Computed values

Compound & System & Method & Result \\
\hline
first transition state in the aqueous acid hydrolysis of the Ge-O bond of Ge(OGeH$_{3}$)$_{2}$(OH)-OGeH$_{3}$ (a cluster model of GeO$_{2}$) with H$_{3}$O⁺ & 3 further explicit waters, etchant at 1 mol/L, associative path; at this point: Ge-O forms and H transfer & B3LYP-D4/C-PCM & Ge–O(leaving group) distance 1.855 Å; imaginary-mode frequency ν$_{i}$ (magnitude) 329 cm⁻¹; d(Ge–O) of the forming bond 2.363 Å; angle between the forming bond and the leaving-group bond 178 deg \\
the second transition state in the aqueous cleavage of the Ge-O bond of Ge(OGeH3)(OH)2-OGeH3 (a cluster model of GeO2) by HF2⁻ & 3 further explicit waters, etchant at 1 mol/L, associative path; at this point: H transfer & B3LYP-D4/C-PCM & Ge–O(leaving group) distance 1.910 Å; imaginary-mode frequency ν$_{i}$ (magnitude) 421 cm⁻¹ \\
second transition state in the aqueous cleavage of the Ge-O bond of Ge(GeH3)2(OH)-OGeH3 (a cluster model of germanium's native oxide) by acid hydrolysis with H3O⁺ & 3 further explicit waters, etchant at 1 mol/L, associative path; at this point: Ge-O breaks and H transfer & B3LYP-D4/C-PCM & Ge–O(leaving group) distance 2.660 Å; imaginary-mode frequency ν$_{i}$ (magnitude) 549 cm⁻¹ \\
INT3, cleavage of Ge-O by the F⁻ ion in water, cluster Ge(OGeH$_{3}$)$_{2}$(OH)-OGeH$_{3}$ (model of GeO$_{2}$) & 3 further explicit waters, etchant at 1 mol/L, associative path; at this point: adduct & B3LYP-D4/C-PCM & Ge–O(leaving group) distance 2.242 Å; length of the new Ge-F bond 1.853 Å; angle between the newly bound group and the leaving group at the reaction center 172 deg \\